First-principles data

r²SCAN+rVV10 run on FSG dielectric (SiOF) with [F] = 7 at.% (Si36F8O68), reaction Si-F + HBr → Si-Br + HF of one molecule with one Si-F bond, at one 1.58 Å bond picked as typical, with the attacked Si bonded to F at 1.58, O at 1.60, O at 1.62 and O at 1.62 Å, and the leaving F to 1 Si, with the molecule beside it, before it reacts (remark: the glass is a bond-switching model) finished: distance from the attacked Si to the leaving F = 1.58 Å, distance from the attacked Si to the molecule's Br = 4.17 Å, distance from the molecule's Br to the transferred H = 1.42 Å, distance from the leaving F to the transferred H = 2.58 Å